DFT results

## hydrogenated amorphous silicon carbide (SiC:H) with 42% H (modelled as Si40C44H60), one H2O molecule
transition-state theory on PBE0-D3(BJ) on r2SCAN+rVV10 geometries results
remark: not checked against measurements; the glass is a bond-switching model; uncertain by an order of magnitude or more; a real film may be far more permeable; in some cells a lower path may be missing, or what the saddle joins is unconfirmed, or the barrier is only a lower bound for its path
base-10 logarithm of the dilute-gas permeability P in mol/(m s Pa) at 200 °C, median across 5 cells: -26.8
base-10 logarithm of the dilute-gas permeability P in mol/(m s Pa) at 400 °C, median across 5 cells: -23.5

## zinc-blende AlAs (space group F-43m), Pb on Al's site
DD-RSH-CAM results
remark: spin-orbit coupling matters here, and is left out; a lower state may be missing; this method missed its lab check
(0/1+) level relative to the valence band maximum: 1.72 eV
(0/1+) level's depth below the conduction band minimum: 0.51 eV
(1-/0) level relative to the valence band maximum: 2.03 eV
(1-/0) level's depth below the conduction band minimum: 0.20 eV

## bare Mo(110), ordered monolayer of the thiol C11H24S (R-SH → RS* + ½ H2, R = undecyl), 4.77 molecules per nm², 1 per cell
rev-vdW-DF2 results
number of gauche torsions along the tails, Ng: 0 per cell
mean molecule–substrate bond count: 4 per molecule
mean molecule–substrate sulfur–molybdenum bond distance: 2.58 angstrom

## ligand redistribution Ga(CH3)3(g) + BCl3(g) → Ga(CH3)2Cl(g) + BCl2CH3(g)
ωB97X-D3(BJ) results
d(Ga–Cl) of the new bond in the first product: 2.17 angstrom
MBO(Ga–Cl) for the new bond in the first product: 1.04
Hirshfeld atomic charge of gallium in product 1: 0.53 e
B–C internuclear separation for the new bond in the second-listed product: 1.56 angstrom
B–C Mayer bond order in the second product (new bond): 1.21
Hirshfeld charge of the boron atom in the second product: 0.18 e

## low-density a-InGaZnO4 (ρ = 4.75 g/cm³), O atom (bonded to 1 In, 1 Ga and 1 Zn at 1.84 to 2.09 Å), quenched sample no. 7, free of defects
HSE06 on r2SCAN geometries results
remark: such values missed their lab check; a learned potential made the glass
¹⁷O NMR quadrupolar coupling parameter C_Q: 4.96 MHz

## otherwise H-passivated Si(110) surface, reaction CH3* + H* → CH4(g) (recombinative desorption) at two bonded surface atoms (Si-CH3 and Ge-H), 1.25 nm² simulation cell
RPBE//r2SCAN+rVV10 results
remark: not checked against measurements
ΔE to the non-interacting products (reaction energy): 0.80 eV
surface reaction energy excluding product desorption: 0.94 eV
energy cost of desorbing the gaseous product from the surface: -0.14 eV

## C2H6 adsorption on TiN(111) carrying a complete O overlayer in the positions of the next N plane, undissociated, 1.08 molecules/nm²
r2SCAN+rVV10 results
remark: an idealized termination
nearest nonbonded approach of adsorbate C to surface Ti: 3.92 angstrom
largest adsorption-induced change in C-H bond length: 0.001 angstrom
largest change in carbon-carbon bond length on adsorption: 0.000 angstrom

## bare monoclinic HfO2(-111), band of the Mo-O stretch of O bonded to Hf and Mo (the lower in wavenumber of 2 such; one mode per cell) at the reacting site after the step MoO2Cl2 → MoO2Cl* + Cl*, 1.3 nm² cell
PBEsol results
remark: not checked against measurements; the product may have lower forms; rough, from few k-points
IR band intensity per simulation cell (sum over both field directions parallel to the surface): 450 km/mol

## antipolar orthorhombic (Pbca) ZrO2 with La on 12.5% of the cation sites and compensating vacancies on 3.12% of the O sites, with the dopants filling adjacent cation planes in turn, normal to the polar phase's c axis, stress-free, Zr28La4O62 cell
r²SCAN results
remark: not checked against measurements; the antipolar phase is strongly distorted
energy relative to the monoclinic phase: -21.0 meV per formula unit

## W in place of one Si atom in the top plane of the Mo/Si-terminated tetragonal MoSi2(110) surface
r2SCAN+rVV10 on rescaled rev-vdW-DF2 geometries results
remark: the same calculation in rev-vdW-DF2 missed its lab check on pure metals
ΔE_sub (W from W(s), Si to Si(s)): 1.21 eV
segregation energy E_seg with respect to the same type of site at a depth of 4.5 Å (negative if this site is favoured): -2.29 eV

## F in an interstice of the coincidence-type interphase boundary between (110)-oriented tetragonal MoSi2 and (0001)-oriented, Ta-terminated WC-type TaN, area per solute 0.71 nm², supercell with 4:9 surface cells, rotation angle 0.1°, in-plane strains in TaN of 2.8% and 2.5%
RPBE results
remark: not checked against measurements; an idealized interface, with no sites tried inside the TaN
minimum segregation energy over all sites, referenced to an interstitial site in bulk MoSi2 (negative = attractive): -3.80 eV

## CaF2-type cobalt disilicide, vacancy-assisted diffusion of substitutional Mo on Co sites, path: the lowest for long-range travel
r²SCAN results
remark: not checked against measurements
lowest principal value of the migration dipole tensor, P_saddle − ⟨P_ground⟩ with the ground state averaged over its orientations (positive when it dilates the lattice): -0.4 eV
intermediate principal component of the activation elastic dipole, saddle point minus orientation-averaged ground state (positive if it expands the crystal): 7.7 eV
max. principal value of the migration dipole tensor, transition state minus orientational average of the ground state (> 0 for expansion): 14.8 eV

## P21/c-phase ZrO2 with 12.5% of cation sites La, 6.25% of cation sites Ce and 3.12% of O sites vacant to compensate charge, stress-free, Zr26La4Ce2O62 SQS supercell, one configuration
HSE06 results
mean static relative permittivity at constant strain: 21.8
smallest eigenvalue of the static εr tensor at zero strain change: 19.2
intermediate principal static κ at fixed strain: 22.1
largest principal static εr at constant strain: 24.2

## solution-phase oxidation by HO2⁻ of the Ge–Si linkage in Ge(OH)2F–SiH3 (a cluster mimicking SiGe, with water as solvent), multistep oxidation in 1 M etchant with 3 extra explicit solvent waters
PBE0-D3(BJ)/SMD//B3LYP-D4 results
remark: this method missed its lab check
complexation free energy at 25 °C (reactant complex minus separated reactants): -12.9 kJ mol⁻¹
G(first intermediate, adduct) − G(separated reactants) at 25 °C: -22.2 kJ mol⁻¹
Gibbs energy of the second transition state relative to the separated reactants (Si-O forms and Ge-O breaks, 25 °C): 10.5 kJ/mol
Gibbs energy of the second intermediate relative to the separated reactants (with the bond whole, 25 °C): -4.6 kJ/mol
free energy of the third transition state (Ge-Si bond breaking) with respect to the isolated reactants at 25 °C: 0.8 kJ mol⁻¹
Gibbs energy of the third intermediate relative to the separated reactants (with the bond broken and nothing in its place, 25 °C): -62.0 kJ/mol

## charge-compensated wurtzite AlN with 2.08% of the cation sites and 2.08% of the N sites vacant, free of stress, Al47N47 per cell, coherent 180° polarization switching through the hexagonal layered form
LDA results
ferroelectric polarization Ps along c, half of the total reversal 2P_s: 127.4 μC cm⁻²

## zinc-blende gallium(III) arsenide (space group F-43m, no. 216), Ga-on-As antisite, charge +1, spin 3/2, about Td symmetry, nucleus: As with 4 Ga at 2.45 to 2.46 Å, 6.94 Å from the atom with the most spin, mean of 12 alike
DD-PBE0 on HSE06 geometries results
remark: the ground state is unsure; the isotropic part lacks core polarization
⁷⁵As isotropic hyperfine coupling constant a_iso: -0.44 MHz
axial hyperfine interaction parameter b for ⁷⁵As (where A∥ = a + 2b): 0.68 MHz

## molybdenum phosphide (space group P-6m2, no. 187), migration of the Al interstitial
PBEsol on r2SCAN geometries results
remark: not checked against measurements
Em in the (001) plane: 1.13 eV
migration barrier in all three dimensions: 1.29 eV
solution energy at the highest saddle point, relative to bulk Al: 5.89 eV

## 2H-WS2 (space group P63/mmc), Pd on W's site
r2SCAN+rVV10 results
remark: this charge state isn't settled
Bader charge of the Pd atom in charge state 0: 0.33 e

## Nb(CH2) on the Si-terminated (10-12) surface of NbSi2
rev-vdW-DF2 results
Bader net charge Q_ads: -0.30 e
ΔΦ (after minus before adsorption) at one adsorbate per 1.53 nm²: -0.53 eV
highest-frequency harmonic mode of the adsorbate: 2988 cm-1

## gaseous TaOBr, name: bromooxotantalum
ωB97X-D3(BJ) results
remark: a ground state's spin is unsure
harmonic vibrational wavenumber (mode 1 of 3, in increasing order): 140 cm-1
harmonic vibrational wavenumber (mode 2 of 3, in increasing order): 272 cm-1
harmonic vibrational wavenumber (mode 3 of 3, in increasing order): 1032 cm-1

## O vacancy with 2 of its neighboring O swapped for 2 N, near the a-Al2O3/a-InGaZnO4 interface, at a depth of 0.6 Å in amorphous Al2O3 from interface 1
HSE06 results
remark: one site in one model; this method missed its lab check
isotropic 14N hyperfine parameter at the most spin-polarized atom in charge state +1: 31.6 MHz

## 4-atom Au cluster on α-SiO2(101) (cristobalite) with a surface F density of 4.9 nm⁻², adsorption only, no surface reaction
PBEsol results
remark: the same calculation in r2SCAN+rVV10 missed its lab check; the flat form isn't level
energy of the heaped or upright form less the flat-lying form: -0.06 eV

## titanium monosilicide (space group Pnma, no. 62), hop of a host Si atom into an adjacent Si vacancy, d = 2.39 Å, Δ(x, y, z) = (-0.09, 0.5, 0.29) in fractional coordinates
PBEsol + a wind-force scattering model results
remark: the same calculation in r2SCAN missed its lab check; may be far off, as the crystal has few carriers; its sign is often wrong in transition metals
electron-wind parameter K = ρZ_wind for I ∥ jump vector, counted negative when the wind drives the atom along the electron flow: -53 micro-ohm cm

## GaN (space group P63mc), wurtzite structure, in tension along [2-1-10], other stresses relaxed
RPBE results
remark: the same calculation in r2SCAN missed its lab check
ideal tensile strength (first maximum of the true stress): 32.6 GPa

## the aqueous oxidation of the Si-Ge bond of SiH2(GeH3)-GeH3 (a cluster model of SiGe) by H2O2, 3 further explicit waters, etchant at 1 mol/L, multistep oxidation
LC-ωPBE-D3(BJ)/SMD//B3LYP-D4 results
remark: this method missed its lab check; ωB97M-V's barriers for Ge and SiGe are far above those from measured etch rates
activation free energy at 25 °C (largest rise from the reactants or any earlier minimum): 145.4 kJ mol⁻¹
lg(k/s⁻¹) per bond from Eyring theory at 25 °C and c(etchant) = 1 mol/L: -12.7

## tetragonal (P42/nmc) Hf0.5Zr0.5O2 with In on 18.8% of the cation sites and compensating vacancies on 4.69% of the O sites, stress-free, one quasi-random Hf13Zr13In6O61 cell
HSE06 on r2SCAN+rVV10 geometries results
remark: not checked against measurements; the tetragonal cell is distorted, and is tetragonal only on average; nearer to cubic than to tetragonal
theoretical bandgap (counting any defect levels): 4.7 eV

## Si(CF3)⁻ + CF3 channel of dissociative attachment to Si(CF3)2 in the gas phase
r2SCAN-D4//ωB97X-D3(BJ) results
remark: not checked against measurements
thermodynamic threshold (T = 0 K): 0.68 eV

## Mo_Zr in free-standing monolayer 1T-ZrSe2
dielectric-dependent range-separated hybrid r2SCAN results
remark: depends on the cell's size; such values missed their lab check
(0/1+) level relative to the valence band maximum: 0.29 eV
(0/1+) level's depth below the conduction band minimum: 1.54 eV
position of the +1/0 defect transition level relative to E_vac: -6.21 eV

## missing O atom with 2 H atoms added, near the boundary of amorphous Al2O3 on amorphous SiO2, at a depth of 1.2 Å in amorphous Al2O3 from interface 1
r²SCAN results
remark: one site in one model; a nearby site is lower; a lower state of another sort isn't counted; the same calculation in HSE06 missed its lab check
trap energy ET − EV for the +2/0 transition, with respect to the a-Al2O3 valence band: 2.23 eV

## (010)-oriented β-Ga2O3 with a hydroxylated surface, 5.8 terminal and 5.8 bridge-bonded OH per nm², reaction O-H* + Hf(NMe2)4 → O-Hf(NMe2)3* + HNMe2 (first ligand exchange), 1.37 nm² simulation cell
RPBE//r2SCAN+rVV10 results
remark: not checked against measurements
E(separated products, best site found) − E(separated reactants): 0.13 eV

## hydroxylated bixbyite Y2O3(111) surface with 3.1 bridging OH groups per nm², C atom (in C6H6N; bonded to H and 2 C, and to Y of the surface; one of 2 alike) of the adsorbed product of the step OH* + aniline → NHPh* + H2O, surface concentration Γ = 0.52 nm⁻²
r2SCAN ΔSCF on r2SCAN+rVV10 geometries results
remark: not checked against measurements; the product may have lower forms
core-level C 1s binding-energy shift (relative to C bonded to H and 2 C in gaseous aniline, 1.39 and 1.40 Å from its heavy neighbours): -1.53 eV
initial-state part of the C 1s shift (relative to C bonded to H and 2 C in gaseous aniline, 1.39 and 1.40 Å from its heavy neighbours): -0.26 eV
final-state (screening) part of the C 1s shift (relative to C bonded to H and 2 C in gaseous aniline, 1.39 and 1.40 Å from its heavy neighbours): -1.27 eV

## In-Ga-Zn oxide (amorphous, 5:1:6 metal atomic ratio), H atom (of a hydroxyl; nearest O at 1.014 and 1.59 Å; its O has Zn at 2.02 Å (which has 4 O), In at 2.13 Å (5 O), In at 2.52 Å (6 O)) at interstitial H (charge +1; as a hydroxyl; nearest metals Zn at 2.5 Å, In at 2.5 Å, Ga at 2.6 Å, Zn at 2.7 Å and Zn at 3.0 Å)
r²SCAN results
remark: such values missed their lab check, which had only other elements; a learned potential made the glass; includes a lasting rearrangement of the glass
²H quadrupolar coupling constant (C_Q): 0.161 MHz
quadrupolar asymmetry parameter ηQ: 0.07